compound  space group  case  functional  remark  result
AlN:Y (layered hexagonal, planarity enforced, 16.7% of all cation sites, alternate (0001) planes doped)  -  stress-free, Al40Y8N48 cell  DFT-LDA  the same calculation in HSE06 missed its lab check  theoretical bandgap (counting any defect levels) 2.1 eV
free-standing defect-free H-phase MoS2 monolayer with one Ta adatom, at 2% biaxial tensile strain  -  -  HSE06+rVV10 on r²SCAN+rVV10 geometries  not checked against measurements; a lower state that displaces an atom of the sheet isn't counted  E_b for penetration through the sheet, from the most stable site 1.20 eV
fluorinated monoclinic HfO2(-111), with 18.3 F per nm²  -  surface Hf atom (bonded to 3 O and 4 F, and to F of the adsorbate; 2.2 Å below the adsorbate-free surface's top heavy atom) beside intact adsorbed SiF4, coverage 0.76 per nm²  r²SCAN ΔSCF on r²SCAN+rVV10 geometries  its lab check passed, but had no case like this; the surface is metastable, as it has a lower form; less sure for a transition metal in a compound  XPS chemical shift of Hf 4f7/2 from the substrate component 1.10 eV; initial-state Hf 4f7/2 chemical shift referenced to the substrate signal 0.80 eV; Hf 4f7/2 final-state shift vs. the substrate line 0.30 eV
reaction Ir(EtCp)(cod)(g) + 13/12 HCHO(g) → Ir(s) + 13/6 cyclo[C(CHCH3)CHCHCHCH](g) + 11/12 CH4(g) + 13/12 H2O(g)  -  cod: 1,5-cyclooctadiene  RPBE//rev-vdW-DF2  this method missed its lab check, putting depositions too far uphill  ΔE_elec of reaction -0.68 eV; reaction free energy ΔG(T = 200 °C, p_i = 1 bar for each gas) -2.74 eV; reaction free energy ΔG(T = 300 °C, p_i = 1 bar for each gas) -3.14 eV; reaction free energy ΔG(T = 400 °C, p_i = 1 bar for each gas) -3.54 eV
(111)Si/SiO2 structure  -  O atom (bonded to 2 Si at 1.62 to 1.66 Å with an angle of 136°; 3.6 Å from the defect's centre; 0.5 Å into the amorphous SiO2 from the interface) at a Si dangling bond (backed by three Si, a centre of the Pb family) (charge 0; spin moment 1 μB; 1.1 Å into the Si from the interface) in a stack  PBEsol ΔSCF on HSE06 geometries  atoms' shifts narrowly missed their lab check; one small model of the interface; the mean of any spin-split line  O 1s core-level shift relative to the same atom in the defect-free structure -0.03 eV
amorphous Ga-Zn-O with Ga:Zn = 1:5  -  O atom (bonded to 4 Zn at 1.94 to 2.12 Å), defect-free, quenched sample 6  r²SCAN with semicore states  such values missed their lab check; a learned potential made the glass; the sign means little, as η is near 1  electric quadrupole coupling constant C_Q of the O-17 nucleus 1.45 MHz
In-substituted GaN in the layered hexagonal phase, kept flat, with In at 8.33% cation-site occupancy  -  clamped to the wurtzite phase's (0001) plane at -1% biaxial strain, one quasi-random Ga44In4N48 cell  GGA-PBEsol  not checked against measurements  energy relative to the wurtzite film 590.0 meV per formula unit
aqueous oxidation of the Si-H bond of SiH2(CH3)-H (a cluster model of hydrogen-rich SiC or SiCO) by peracetic acid  -  3 further explicit waters, etchant at 1 mol/L, an alternative to the lowest path found, one-step oxidation  r²SCAN-D4/SMD//B3LYP-D4  this method missed its lab check  Gibbs free energy barrier at 25 °C (largest rise from the reactants or any preceding minimum) 99.3 kJ mol⁻¹
interstitial H near the Al2SiO5/GaN(0001) interface  -  2.8 Å into the amorphous Al2SiO5 from interface 2, the N face, (000-1), of GaN against Al2SiO5, bonded to 1 O at charge +1, bonded to 1 Al at charge -1  HSE  one site in one model; one charge is only metastable; this method missed its lab check; includes rebonding  configuration coordinate displacement ΔQ for the +1/0 transition 13.9 amu^½ Å
amorphous In-Zn-O with In:Zn = 5:1  -  In atom (bonded to 5 O at 2.05 to 2.20 Å), defect-free, quenched sample 3  LAK on r²SCAN geometries  such values missed their lab check, which had only other elements; a learned potential made the glass; the sign means little, as η is near 1  C_Q (e²qQ/h) of ¹¹⁵In -155 MHz
cluster of 6 Al atoms on the bare TiC(100) surface  -  lowest form found, unreacted with the surface  RPBE  the same calculation in r2SCAN+rVV10 missed its lab check; a much lower form may have been missed  cluster binding energy per atom vs. separated adatoms on the surface (positive = bound) 0.88 eV; ΔE per atom relative to bulk metal 0.01 eV; cohesive energy per atom of the adsorbed cluster, including its bonding to the surface, vs. free atoms (positive = bound) 3.15 eV; energy cost of dividing into two surface-bound clusters with 4 and 2 atoms 1.85 eV; energy cost of dividing into two surface-bound clusters with 3 and 3 atoms 2.84 eV
GaN (10-10) surface, NH2:Ga = 1:1 and H:N = 1:1 in the top layer, NH2 on Ga and H on N  -  reaction NH2* + N2H4 → NHNH2* + NH3 (surface group's replacement), 0.99 nm² cell  rev-vdW-DF2//r²SCAN+rVV10  not checked against measurements  adsorption energy before reaction (negative if bound) -0.53 eV; reaction energy after desorption of the gaseous product, relative to the separated reactants -0.01 eV; reaction energy ΔE, separated reactants → separated products, at the most favorable site found -0.22 eV; reaction energy from separated reactants to adsorbed products, before desorption -0.37 eV; E_des of the gaseous product 0.35 eV
an intermediate of the gas-phase ligand exchange Sc(Me-amd)3 + BH3 → ScH(Me-amd)2 + BH2N(C(CH3)(NCH3))(CH3)  -  singlet, with both the old and the new bonds; Me-amd: N,N'-dimethylacetamidinate  PBE0-D3(BJ)//ωB97X-D3(BJ)  not checked against measurements  relative enthalpy ΔH at 298 K (isolated reactants taken as zero) -205.1 kJ mol⁻¹
PtAl2  Fm-3m, No. 225  vacancy-assisted iridium migration, on Al's site, paired with a vacancy of Al  optB86b-vdW on r²SCAN geometries  not checked against measurements  vacancy–solute binding energy, positive for attraction 0.95 eV
Ru replacing Si at the bcc Ta(110)/C54 TiSi2(001) coincidence interface  -  substituting for Si 2.3 Å from the interface plane, one solute atom per 1.18 nm², matched at 6:15 surface cells, rotated by 10.7°, Ta strained by 1.6% and 0.2%, with a the shortest axis and c the longest  r²SCAN  not checked against measurements; an idealized interface, with no sites tried inside the Ta; the solute relaxes over 1 Å off that site  segregation energy relative to a substitutional site in bulk TiSi2 (negative = favorable segregation) -2.04 eV
Ga7AlAs8  F-43m, No. 216  zinc at the gallium position (Zn_Ga), an ordered alloy, on the 24g site with 4 As neighbours at a mean 2.46 Å  HSE  -  r_min(Zn–As), charge state q = -1 2.44 Å; displacement of Zn from the lattice site in charge state -1 0.01 Å
reconstructed a-Al2O3 surface with F  -  recoil ejection of O from the surface, kick along the outward normal to the O atom, which has 2 O-Al bonds to the surface and lies 2.28 Å below the highest atom, 1.11 nm² cell at 0 K  r²SCAN  a learned potential made the glass  mean oxygen-aluminum bond length to the surface before the kick 1.71 Å; initial Bader charge of the O recoil atom -1.61 e; average QTAIM charge of the Al atoms directly bonded to it before the impulse 2.49 e
m-ZrO2  -  silicon-strontium pair (Si_Zr–Sr_Zr), charge -1, spin 1/2, about C1 symmetry, nucleus: Si with 4 O at 1.62 to 1.69 Å, part of the defect, 3.07 Å from the atom with the most spin  PBEsol on HSE06 geometries  this charge is never the stable one; the isotropic part lacks core polarization  isotropic part of the ²⁹Si hyperfine tensor 11.2 MHz; anisotropic HF interaction constant b for ²⁹Si (defined by A∥ = a + 2b) -0.52 MHz
bare Cu(111)  -  band of the rock of CH3 bonded to Si (mixed with the antisymmetric Si-C stretch of CH3 bonded to Si; the 2nd highest in wavenumber of 3 such; 2 modes per cell) at the reacting site after the step SiMe3(NMe2) → SiMe3* + NMe2*, 0.9 nm² cell  r²SCAN+rVV10  such values missed their lab check in r2SCAN+rVV10; the product may have lower forms  harmonic vibrational frequency (intensity-weighted average) 724 cm⁻¹; harmonic wavenumber after deuteration (H → D) 564 cm⁻¹
adsorbate reaction SiF* + H* ⟶ HF* + Si* on the (100) surface of rhodium  -  -  harmonic transition-state theory on optB88-vdW//rev-vdW-DF2  the same calculation in rev-vdW-DF2 missed its lab check on barriers  log10(k_f/s⁻¹) at 200 °C, per site at unit coverages -10.0; log10(k_f/s⁻¹) at 300 °C, per site at unit coverages -6.0; log10(k_f/s⁻¹) at 400 °C, per site at unit coverages -3.2; base-10 logarithm of the per-site reverse rate constant in s⁻¹ at 300 °C and unit coverages 9.3
amorphous SiO2 surface with OH at an areal density of 4.1 nm⁻²  -  C atom (in a molecule with no bond to the surface; bonded to H, N and 2 C; one of 2 alike) of intact adsorbed SiH3(NiPr2), coverage 0.69 per nm²  HSE06 ΔSCF on r²SCAN+rVV10 geometries  not checked against measurements; one small patch, and a learned potential made the glass; the surface is metastable, as it has a lower form; at best metastable, as a reacted form is lower  core-level C 1s binding-energy shift (relative to C bonded to H, N and 2 C in gaseous SiH3(NiPr2)) 0.14 eV
gas-phase reaction SiCl(CH3)3 + PH3 → CH3Si(CH3)2PH2 + HCl  -  -  PW6B95-D3(BJ)//ωB97X-D3(BJ)  the same calculation in ωB97M-V missed its lab check on activation energies  relative enthalpy ΔH of the singlet TS in step 1 of 2 at 298 K (separated reactants as zero) 128.4 kJ mol⁻¹
H interstitial near the amorphous HfO2/amorphous InGaZnO4 interface  -  5.8 Å into the amorphous InGaZnO4 from interface 1, bonded to 1 O at charge +1, bonded to 1 Ga + 1 In + 1 Zn at charge -1, Fermi level at the VBM of amorphous InGaZnO4, against H2 molecules  r²SCAN  one site in one model; its depth differs with its charge; not checked against measurements  defect formation energy in charge state -1 2.82 eV
AlN  -  germanium-yttrium pair (Ge_Al–Y_Al), charge 0, spin 1/2, about C1 symmetry, nucleus: Ge with 4 N at 1.91 to 1.96 Å, part of the defect and with the most spin  HSE  this charge is never the stable one  net unpaired spin inside the atomic Voronoi polyhedron 0.276 electrons; s-orbital spin population in the atom's PAW sphere 0.070 electrons; spin-up minus spin-down p occupation in the atom's PAW sphere 0.060 electrons; d contribution to the site's PAW-sphere spin magnetisation 0.024 electrons